Computed values

Nb2ZrMoO8 (Pmm2) | DFT (PBE) | density of states within about 0.4 eV of the Fermi level 0.823 states/eV per atom
HfNbAlC (P-3m1), P-3m1 order with 17% unlike pairs | PW91 | density of states within about 0.4 eV of the Fermi level 0.358 states/eV per atom
Li3Co2NiO6 (C2/m), -1.6% biaxial strain in the (001) plane | DFT-LDA | density of states within about 0.4 eV of the Fermi level 0.457 states/eV per atom | spin polarisation near the Fermi level 35.63 % | largest spin moment on one atom 0.802 μB
Ti5V2C2N5 (R3m), +3% biaxial strain in the (0001) plane, other dimensions held | DFT (PBE) | density of states within about 0.4 eV of the Fermi level 0.500 states/eV per atom | energy relative to the unstrained cell 32.73 meV/atom | mean in-plane stress, positive in tension 17.52 GPa
Pt10GaAlP2 (Pmmm) | WC | density of states within about 0.4 eV of the Fermi level 0.203 states/eV per atom
Al4HfZrC5 (R3m), -3% biaxial strain in the (11-20) plane, other dimensions held | DFT-LDA | density of states within about 0.4 eV of the Fermi level 0.158 states/eV per atom
Pb4C3Ge (P63mc) | DFT (PBEsol) | density of states within about 0.4 eV of the Fermi level 0.242 states/eV per atom
ordered Mo5Ge1.5Si1.5 (Fmm2), -3.6% uniaxial strain along [100] | DFT (PBE) | density of states within about 0.4 eV of the Fermi level 0.608 states/eV per atom | energy relative to the unstrained cell 19.95 meV/atom | uniaxial stress, positive in tension -12.35 GPa
Ru2WVO8 (Cmmm) | r2SCAN+rVV10 | density of states within about 0.4 eV of the Fermi level 0.545 states/eV per atom
BaFeF4 (Cmc21) | DFT (PBEsol) (remark: doubtful) | density of states within about 0.4 eV of the Fermi level 0.540 states/eV per atom | spin polarisation near the Fermi level -100 %
InGa5N2As4 (Pm) | DFT (PBE) | density of states within about 0.4 eV of the Fermi level 0.111 states/eV per atom
BiRuO3 (P4mm) | DFT (PBE) | density of states within about 0.4 eV of the Fermi level 0.542 states/eV per atom
Mo2Nb4C3N3 (P3m1) | vdW-DF | density of states within about 0.4 eV of the Fermi level 0.353 states/eV per atom
HfV3O8 (Pmmm), +1.5% biaxial strain in the (001) plane | DFT (PBEsol) | density of states within about 0.4 eV of the Fermi level 0.567 states/eV per atom | spin polarisation near the Fermi level 96.47 % | largest spin moment on one atom 1.050 μB | mean in-plane stress, positive in tension 7.958 GPa
Mo3ReS8 (Pmm2), +3% uniaxial strain along [100], other dimensions held | optB88-vdW (remark: doubtful) | density of states within about 0.4 eV of the Fermi level 0.273 states/eV per atom
W3MoGeSi7 (Pm), -3% biaxial strain in the (010) plane | DFT (PBEsol) | density of states within about 0.4 eV of the Fermi level 0.118 states/eV per atom | energy relative to the unstrained cell 48.57 meV/atom | mean in-plane stress, positive in tension -20.53 GPa
Ag7AuIn4 (P-6m2), at 8 GPa | DFT (PBE) | density of states within about 0.4 eV of the Fermi level 0.215 states/eV per atom
W3VS7Se (P3m1), +2% biaxial strain in the (0001) plane | DFT (PBEsol) | density of states within about 0.4 eV of the Fermi level 0.194 states/eV per atom | spin polarisation near the Fermi level -17.93 % | largest spin moment on one atom 0.465 μB
ordered Si3.5Ge1.5C2 (Cm), +1.5% uniaxial strain along [001] | PBE+D3 | density of states within about 0.4 eV of the Fermi level 0.134 states/eV per atom | energy relative to the unstrained cell 1.547 meV/atom | uniaxial stress, positive in tension 2.500 GPa
WMo2VS8 (Pmm2) | r2SCAN meta-GGA | density of states within about 0.4 eV of the Fermi level 0.231 states/eV per atom
zirconium ditelluride (P63/mmc) | DFT-LDA | density of states within about 0.4 eV of the Fermi level 0.489 states/eV per atom | energy relative to the Cmce structure 105.6 meV/atom
copper cobalt tin selenide (Fmm2), -1.5% uniaxial strain along [001] | DFT-LDA | density of states within about 0.4 eV of the Fermi level 0.549 states/eV per atom | largest spin moment on one atom 1.710 μB
RuZrMo4N6 (P3m1) | DFT (PBE) | density of states within about 0.4 eV of the Fermi level 0.552 states/eV per atom
Zr6C5N (C2/m) | r2SCAN meta-GGA | density of states within about 0.4 eV of the Fermi level 0.154 states/eV per atom
Sn4SSeTe6 (Pm) | r2SCAN+rVV10 (remark: doubtful: the cells may differ in a second way, such as a distortion that only some of them made, so their differences needn't come from the stated change) | density of states within about 0.4 eV of the Fermi level 0.359 states/eV per atom
RhCo (R-3m) | DFT (PBEsol) (remark: not the ground state) | density of states within about 0.4 eV of the Fermi level 1.437 states/eV per atom | spin polarisation near the Fermi level -12.00 % | largest spin moment on one atom 1.558 μB
VSiC2 (Pm), on the lattice of HfSiC2 | DFT (PBE) | density of states within about 0.4 eV of the Fermi level 0.326 states/eV per atom
Ba2LaCu3O7 (Pmmm) | vdW-DF2 (remark: doubtful) | density of states within about 0.4 eV of the Fermi level 0.429 states/eV per atom
CaMg14Nb (P-6m2), +1.6% biaxial strain in the (0001) plane, other dimensions held | r2SCAN+D3(BJ) | density of states within about 0.4 eV of the Fermi level 0.565 states/eV per atom | energy relative to the unstrained cell 3.846 meV/atom | mean in-plane stress, positive in tension 1.638 GPa
TaWAl2N4 (P3m1) | DFT (PBE) | density of states within about 0.4 eV of the Fermi level 0.518 states/eV per atom
NbW3Se8 (Imm2), -4.5% uniaxial strain along [001] | GFN1-xTB (tight binding) | density of states within about 0.4 eV of the Fermi level 0.326 states/eV per atom | energy relative to the unstrained cell 19.07 meV/atom | uniaxial stress, positive in tension -7.256 GPa
InB5As6 (Amm2), at 3 GPa | rev-vdW-DF2 | density of states within about 0.4 eV of the Fermi level 0.116 states/eV per atom